## V_Ga near the interface of SiO₂ on the polar faces of Al₀.₂₅Ga₀.₇₅N, 0.8 Å into the Al0.25Ga0.75N from interface 1, the metal face, (0001), of Al0.25Ga0.75N against SiO2, at a site bonded to 3 N + 1 O
HSE06 hybrid DFT results
remark: one site in one model; this method missed its lab check
isotropic N-14 hyperfine coupling of the atom with the most spin (charge state -2): 33.2 MHz